formula, space group, case, theory, computed band-gap energy [eV]
tetragonal Sr2HfRuO6, "P4/mmm, #123", at 10 GPa, GGA-PBE, 0.00
Ba2NI, R-3m, -, HSE06@PBE, 2.02
hexagonal-diamond Ge, P63/mmc, +0.75% biaxial strain in the (0001) plane, GFN1-xTB (tight binding), 0.00
Ge2BiGaTe5, P3m1, at 3 GPa, rVV10, 0.00
tetragonal AgInSn, "I4mm, #107", -, GGA-PBEsol, 0.00
monoclinic GeSi2N4, "P21/m, #11", at 5 GPa, HSE06@PBE, 5.45
rhombohedral Li2TaNbO6, "R3, #146", at 6 GPa, PBEsol0, 5.87
Mo2RhNiAl4, R-3m, -, WC, 0.00